First-principles data

With PBEsol + dilute-defect thermodynamics with r2SCAN vibrations, we obtain for a Ta antisite on the Si site in tetragonal ditantalum silicide in I4/mcm (remark: not checked against measurements) a log10 of the equilibrium defect site fraction (per lattice site) at 400 °C, on-stoichiometry of -22.4, a log10 of the equilibrium defect concentration per lattice site at 400 °C with 0.2 at.% excess Si of -37.2 and a log10 of the equilibrium defect concentration per lattice site at 400 °C with 0.2 at.% excess Ta of -2.7.
With scalar-relativistic MP2, we obtain for a single gas-phase pair of neutral P and Co atoms (lowest electronic state found, relative to the separate atoms) (remark: not checked against measurements) an interatomic potential energy U(r) at r = 0.2 Å of 7737.5 eV, an interatomic potential energy U(r) at r = 0.25 Å of 4903.8 eV, an interatomic potential energy U(r) at r = 0.3 Å of 3200.0 eV, an interatomic potential energy U(r) at r = 0.35 Å of 2172.0 eV, an interatomic potential energy U(r) at r = 0.4 Å of 1514.2 eV and an interatomic potential energy U(r) at r = 0.45 Å of 1084.2 eV.
Calculations on gaseous IrH2Cl (name: chlorodihydridoiridium) with binary-encounter-Bethe (BEB) theory on Hartree-Fock orbitals with an ωB97M-V threshold (remark: not checked against measurements; Hartree-Fock's electronic state may differ from DFT's) yield a peak electron-impact TICS of 10.4 Å² and an E(σ_max) for electron-impact ionization of 70 eV.
Calculations on the N–Si complex (N_{i}–Si_{Hf}) in monoclinic hafnia in P21/c (charge +1, C1 symmetry, atom: the defect's Si, with 3 O and 1 N as neighbours) with r²SCAN yield an ω_E (stiffest axis, all other atoms clamped) of 700 1/cm, a middle principal Einstein frequency of the atom with the rest of the lattice held fixed of 600 1/cm and an Einstein wavenumber along the softest principal axis (all other atoms fixed) of 571 1/cm.